Simulation summary

Calculations on Bi2AuCe (P4/nmm) with r2SCAN+rVV10 yield a formation energy of -0.66 eV per atom.
Calculations on SnCu2KF8 (P-1) with r2SCAN+U yield a plasma frequency of 0.42 eV, a rms Fermi velocity of 0.58 ×10⁵ m/s, a resistivity times mean free path of 175 ×10⁻¹⁶ Ω m², a lowest plasma frequency of 0.18 eV, a highest plasma frequency of 0.62 eV and a resistivity times mean free path along best axis of 88.0 ×10⁻¹⁶ Ω m².
With DFT-r2SCAN, we obtain for In2AgY (P4/mmm) an absorption of a small sphere in water (400 to 700 nm) of 17 μm²/μm³ and an absorption of a small sphere in water (700 to 1350 nm) of 5.8 μm²/μm³.
With DFT-r2SCAN, we obtain for ScZrTi2As2 (I4mm) a plasma frequency of 2.17 eV, a rms Fermi velocity of 3.00 ×10⁵ m/s, a resistivity times mean free path of 33.2 ×10⁻¹⁶ Ω m², a lowest plasma frequency of 1.70 eV, a highest plasma frequency of 2.37 eV and a resistivity times mean free path along best axis of 28.5 ×10⁻¹⁶ Ω m².
With r2SCAN+rVV10, we obtain for wurtzite CdTe (P63mc) a field gradient Vzz (Cd) of 0.021 ×10²¹ V/m², a field gradient's asymmetry (Cd) of 0.00, a field gradient Vzz (Te) of 0.86 ×10²¹ V/m² and a field gradient's asymmetry (Te) of 0.00.
With r2SCAN shifted to the HSE06 gap, we obtain for Ca2NI (P6_3/mmc) an onset of direct absorption at 1 per μm of 3.45 eV, a calculated onset above band gap of 0.04 eV, an onset of direct absorption at 10 per μm of 3.72 eV, a direct absorption at 589 nm of 0.00 per μm and an efficiency of an ideal solar cell 0.5 μm thick by direct absorption of 1.4 %.
Calculations on Sn2MgNa2S6 (C2/m) with DFT-r2SCAN yield a formation energy of -1.02 eV per atom.
With r2SCAN with spin–orbit coupling, we obtain for Al7S10 (R32) a valence spin splitting of 5 meV and a conduction spin splitting of 4 meV.